Simulation summary

germanium monosulfide (GeS) in P6<sub>3</sub>mc, no. 186 / r²SCAN / relative energy of the rock-salt form 56 meV per atom
zinc-blende cobalt(II) oxide in F-43m, no. 216 / r²SCAN / relative energy of the rock-salt form 46 meV per atom
3C-aluminum nitride / r2SCAN+rVV10 / relative energy of the rock-salt form 124 meV per atom
wurtzite lithium chloride / r²SCAN / relative energy of the rock-salt form -1 meV per atom
wurtzite LiBr in P63mc / r2SCAN+rVV10 / relative energy of the rock-salt form -13 meV per atom
magnesium polonide (MgPo) in F-43m, no. 216 / r²SCAN / relative energy of the rock-salt form 72 meV per atom